Relaxed structures from a DFT study of the aqueous cleavage of the Ge-Si bond of GeH2(SiH3)-SiH3 (a cluster model of SiGe) by F⁻; 4 further explicit waters

They can include metastable forms and fragments. Learned potentials proposed many of the starting structures.

The reactants' complex (1 F, 1 Ge, 16 H, 4 O and 2 Si atoms, charge -1, singlet), relaxed in B3LYP-D4 in a continuum of water:
24
pbc="F F F"
Si -1.171 1.926 1.888
Ge -2.013 -0.207 1.21
Si -0.643 -1.994 2.013
F 1.284 0.012 -1.372
O 2.756 0.45 0.749
O 2.882 0.139 -3.45
O -0.511 1.879 -1.814
O -0.12 -2.185 -1.685
H 0.262 2.069 1.525
H -1.292 2.054 3.365
H -1.935 3.033 1.257
H -3.437 -0.379 1.788
H -2.144 -0.271 -0.327
H -1.14 -3.308 1.529
H 0.764 -1.822 1.575
H -0.674 -2.001 3.5
H 2.177 0.899 1.382
H 2.178 0.285 -0.043
H 2.261 0.087 -2.676
H 2.322 -0.018 -4.225
H -1.355 1.47 -1.569
H 0.163 1.174 -1.633
H -1.023 -1.937 -1.437
H 0.408 -1.355 -1.548

The products' complex (1 F, 1 Ge, 16 H, 4 O and 2 Si atoms, charge -1, singlet), relaxed in B3LYP-D4 in a continuum of water:
24
pbc="F F F"
Si -0.12 -1.482 0.187
Ge -0.839 0.784 0.336
Si 3.219 1.234 0.215
F -1.327 0.228 -1.918
O -0.537 1.239 2.164
O 0.76 0.325 -3.454
O -1.826 -0.52 3.774
O -3.336 -1.378 -2.252
H 0.93 -1.633 -0.852
H -1.265 -2.365 -0.154
H 0.446 -1.949 1.484
H -2.344 1.08 0.354
H 0.022 1.854 -0.358
H 2.938 2.689 0.285
H 4.646 0.986 0.539
H 2.928 0.735 -1.15
H 0.409 1.195 2.376
H 2.362 0.519 1.193
H -0.032 0.282 -2.848
H 1.523 0.334 -2.858
H -1.335 0.118 3.191
H -1.497 -1.392 3.512
H -3.167 -2.115 -1.648
H -2.558 -0.767 -2.12

An intermediate (1 F, 1 Ge, 16 H, 4 O and 2 Si atoms, charge -1, singlet), relaxed in B3LYP-D4 in a continuum of water:
24
pbc="F F F"
Si 0.892 -0.586 -1.018
Ge -1.13 0.686 -0.923
Si 2.737 2.762 -0.071
F -1.991 -0.373 -2.329
O -0.335 1.921 0.768
O -1.168 -2.33 1.385
O -0.464 -0.002 2.703
O -2.607 -2.59 -0.966
H 1.828 0.049 -1.982
H 0.58 -1.954 -1.51
H 1.551 -0.688 0.304
H -2.252 0.378 0.073
H -1.245 2 -1.704
H 3.479 3.999 0.435
H 3.859 1.756 0.181
H 3.016 2.977 -1.558
H -0.293 1.299 1.541
H 0.623 2.212 0.577
H -1.665 -2.401 0.532
H -0.389 -2.893 1.265
H -0.711 -0.817 2.199
H 0.394 -0.21 3.104
H -2.408 -1.824 -1.556
H -2.298 -3.369 -1.452

An intermediate (1 F, 1 Ge, 16 H, 4 O and 2 Si atoms, charge -1, singlet), relaxed in B3LYP-D4 in a continuum of water:
24
pbc="F F F"
Si 0.793 -1.899 -1.303
Ge -0.275 0.14 -1.937
Si 2.746 1.315 -0.434
F -2.047 -0.407 -2.16
O 0.506 0.986 2.024
O -3.056 -0.506 0.437
O -0.93 -1.362 1.975
O -2.111 1.972 1.488
H 1.727 -2.299 -2.384
H -0.234 -2.957 -1.127
H 1.544 -1.721 -0.039
H -0.498 1.244 -0.902
H 0.012 0.67 -3.351
H 1.93 0.793 -1.646
H 3.272 2.553 -1.159
H 3.955 0.423 -0.709
H 0.907 1.208 2.879
H 1.238 1.127 1.349
H -2.793 -0.511 -0.505
H -2.303 -0.931 0.91
H -0.327 -0.58 1.992
H -0.359 -2.131 1.836
H -1.186 1.704 1.675
H -2.51 1.168 1.09
